{"formula": "ScCrC2", "sg": "P63/mmc, no. 194", "xc": "r²SCAN", "C p-projected N(EF) [per eV per atom of any kind]": 0.047}
{"formula": "LiB2C2", "sg": "Pnnm, no. 58", "xc": "r²SCAN", "C p-projected N(EF) [per eV per atom of any kind]": 0.174}